We ran r2SCAN on HSE06 geometries on the (Ga_Sn–Sb_Sn) defect complex in tetragonal rutile tin dioxide (charge +1, spin 1/2, about Cs symmetry, nucleus: Sb with 6 O at 1.97 to 2.01 Å, part of the defect, 4.88 Å from the atom with the most spin) and found that its ¹²¹Sb nuclear quadrupole coupling constant is 64.0 MHz and its atomic spin population (Voronoi partitioning) is 0.000 electrons.
We ran PBEsol on HSE06 geometries on the (S_Si–Sb_Si) defect complex in silicon (charge 0, spin 1/2, about C3v symmetry, nucleus: Sb with 3 Si at 2.54 Å, part of the defect, 3.87 Å from the atom with the most spin) (remark: the cell is far too small for this state) and found that its ¹²¹Sb nuclear quadrupole coupling constant is 183 MHz and its atomic spin population (Voronoi partitioning) is 0.009 electrons.